La3TiSb5 [P63/mcm], r2SCAN lattice parameters and atomic positions by r²SCAN+SOC + Boltzmann transport with a constant mean free path (remark: the same calculation in r2SCAN missed its lab check; without dispersion, so weakly bound layers or chains may lie too far apart; the mean Hall coefficient's sign depends on the scattering that is assumed; so anisotropic that a polycrystal's value can lie far from the mean) -> weak-field ordinary Hall coefficient at 295 K with the magnetic field along the a axis 6.95 ×10⁻¹⁰ m³/C, low-field ordinary Hall coeff. (295 K, B ∥ c, n-type negative) -27.6 ×10⁻¹⁰ m³/C, directionally averaged low-field Hall coefficient R0 at T = 295 K -4.56 ×10⁻¹⁰ m³/C